Calculated properties

crystal, space group, case, functional, remark, result, experimental value
Hf3CrN4, "P4/mmm, no. 123", -, r²SCAN, -, total magnetic moment per atom 0.37 μ_B/atom, -
Si3CGe2, "P3m1, no. 156", "neutral germanium vacancy (site 2 of 2), 24-atom cell", optB88-vdW, -, density of electronic states g(E) within roughly 0.4 eV on either side of the Fermi level 0.251 states/eV per atom, -
ordered Ga0.5Al0.5Sb, "P-4m2, no. 115", "(100) surface, 19.6 Å film", PBE+D3, doubtful: it includes the strain energy of another functional's geometry, specific surface energy 0.67 J/m², -
CuPt-ordered GaP0.5As0.5, -, "(11-20) surface, 7.8 Å film", HSE06@PBE, -, E_vac − E_CBM 3.81 eV, -
CoNiAl5, "Cm, no. 8", "(010) surface, 5.6 Å film", PBEsol, -, specific surface energy 1.38 J/m², -
zinc fluoride (ZnF2), "Pbcn, no. 60", -, B3LYP, -, calculated largest gap near EF 6.372 eV; calculated energy gap between occupied and unoccupied states 6.372 eV, ZnF2 (P42/mnm): band gap = 7.0 eV
CaReH9, "P6_3/mmc, no. 194", -, PBE, -, lattice constant a 4.893 Å; length of lattice vector c 8.873 Å; ρ_calc 4.250 g cm⁻³; mean nearest-neighbour (NN) spacing 1.768 Å; average nearest-neighbor distance around Ca (CN = 18) 2.603 Å, -
Cu2Al3, P-3m1, "Sn substituting for Al (11-fold site), 5.56% Sn", PBE, -, lattice constant a 4.169 Å; length of lattice vector c 5.129 Å; average nearest-neighbor distance at the 11-coordinate dopant site 2.862 Å; ΔV/V (per-atom volumes) 2.507 %, -
TiPdGe, "P-62m, no. 189", "(10-10) surface, 9.5 Å film", vdW-DF-cx, -, density of electronic states g(E) within roughly 0.2 eV on either side of the Fermi level 0.857 states/eV per atom, -
CaMnSi, "P4/nmm, no. 129", "neutral calcium vacancy, 24-atom cell, from the pure elements", r²SCAN+rVV10, doubtful: it includes the strain energy of another functional's geometry, defect formation energy 2.35 eV, -
KO4I, "I4_1/a, no. 88", "selenium dopant on an iodine site, 1 in 4", r²SCAN, -, calculated largest gap near EF 2.654 eV; calculated energy gap between occupied and unoccupied states 0.232 eV, -
MgZnCl4, P2/m, "sheet, 2 layers", PBE+D3(BJ), -, mean nearest-neighbour (NN) spacing 2.481 Å; distance between the outermost atomic planes 8.635 Å; mean layer spacing 5.858 Å, -